Fe4SrZr (space group F-43m, No. 216), at 8 GPa
functional: PBE
remark: doubtful
N(E_F): 1.437 states/eV per atom
electron spin polarization in an energy window around E_F: -31.61 %

Se (space group Pmc21, No. 26), at 1.5 GPa
functional: PBE+D2
N(E_F): 0.481 states/eV per atom

Al2BiP (space group R3m, No. 160)
functional: RPBE
N(E_F): 0.024 states/eV per atom

CoPt3Sn4 (space group R3m, No. 160)
functional: PBEsol
N(E_F): 0.509 states/eV per atom

Cd3S2Se (space group P-3m1, No. 164), +1% biaxial strain in the (10-10) plane
functional: PBEsol
N(E_F): 0.114 states/eV per atom
total energy per atom referenced to zero strain: 1.607 meV per atom
average of the two in-plane principal stresses (tension taken as positive): 1.234 GPa

Si2TaTi (space group R-3m, No. 166)
functional: revPBE
N(E_F): 0.642 states/eV per atom
avg. Fermi velocity v_F: 4.693 10⁵ m/s

CdO6Pr2Ti (space group Fm-3m, No. 225)
functional: PBEsol+U
N(E_F): 2.389 states/eV per atom
electron spin polarization in an energy window around E_F: 99.26 %
max. atomic spin moment m_s: 1.920 Bohr magnetons

C5NbSi4 (space group I-4m2, No. 119)
functional: PBEsol
N(E_F): 0.262 states/eV per atom